First-principles data

Within r2SCAN, against HSE06's band edges, substitutional Cr on the Ge site (CrGe) in α-Ga₄GeO₈ is found to have a donor level below the CBM of 2.87 eV, a defect acceptor level above the valence band edge of 2.76 eV and an energy separation between the deepest defect level and the nearest band edge of 1.49 eV.
The (20-1) surface of Mg3NiGa3 (space group C2/m) was studied in RPBE, where its hydrogen adsorption energy calculated with the RPBE functional equals 0.05 eV.
tetragonal Pt₂Ge (space group I4/mmm, no. 139) was studied in r2SCAN, where its volume per atom equals 16.6 Å³/atom.
The (110) facet of orthorhombic CaCu₆In₆ (space group Immm, no. 71) was studied in r2SCAN, where its E_surf equals 0.90 J/m^2.